Calculated properties

Crystal  Space group  Case  Method  Result
ReOs3  P63/mmc  (30-31) surface  r2SCAN  γ$_{surf}$ 3.83 J/m^2
monoclinic Ti$_2$Si$_2$O$_7$  C2/m, monoclinic  -  HSE06  calculated direct band gap 3.22 eV
rhombohedral ordered Ga$_{0.5}$Al$_{1.5}$O$_3$  R$\bar{3}$, rhombohedral  point defect Li$_{i}$  the study of a defect (r2SCAN, against HSE06's band edges, with one trapped carrier's self-interaction removed)  ΔE$_f$ of the defect at midgap under optimal growth conditions for its formation 1.60 eV; formation energy of interstitial Li at mid-gap, referenced to elemental Li -0.74 eV
rhombohedral Ba$_4$O$_3$  R$\bar{3}$m, rhombohedral  -  optB88-vdW  magnetic moment 0.00 μ_B/atom
SbSiTe3  No. 148  -  an optimally tuned hybrid (PBE-based, with a spin-orbit correction)  calculated direct–fundamental bandgap difference (optimally tuned hybrid functional) 0.00 eV
monoclinic Ag$_2$GeTeS$_2$  Cc, monoclinic  -  r2SCAN+rVV10  formation energy per atom -0.21 eV atom⁻¹
orthorhombic AgC$_3$ON$_3$  Pbca, orthorhombic  -  HSE06  calculated energy gap 2.93 eV
BaB2Se6  Cmce  neutral B vacancy, B-rich  r2SCAN  formation energy E$_f$ 2.08 eV